Simulation summary

At the r²SCAN level, a (100)-oriented orthorhombic Pb₃O₄ surface in Pbam (6.8 Å film) shows a CBM depth below vacuum of 4.37 eV.

According to GGA-PBEsol, a (100)-oriented tetragonal MgSO₄ surface in I4̄ (5.2 Å film) has a CBM depth below vacuum of 2.70 eV.